PET-OMat-S (machine-learned potential) predicts that A15 V3Si (under biaxial strain of +3% in the (001) plane) has an energy relative to the unstrained structure of 16.09 meV/atom and an average in-plane stress (tensile positive) of 7.051 GPa.

PET-OMat-S (machine-learned potential) gives lithium neodymium silver antimonide (LiNd2AgSb4) (P-4m2, no. 115) a lowest zone-centre optic mode frequency (negative when imaginary) of 48.43 1/cm.

DFT-PBEsol predicts that Ru6CN2 (P312, no. 149) has a density of states within about 0.2 eV of the Fermi energy of 0.939 states/eV per atom.

DFT (LDA) gives CdSnGe2O7 (C2, no. 5) (-1% [100] uniaxial strain) an electron band mass of 0.24 m_0.